Simulation summary

With r2SCAN with HSE06 band edges, we obtain for magnesium substituting for gallium (Mg_{Ga}) in orthorhombic Sr2ScGaS5 in No. 36 (under the most favorable growth conditions for the defect) an energy of defect formation with the Fermi level at the gap centre of 0.16 eV. Calculations on Mg_{i} migration in zinc blende cadmium telluride in No. 216 (q=+2) with hybrid DFT (HSE06) yield an energy barrier for three-dimensional migration of 0.62 eV.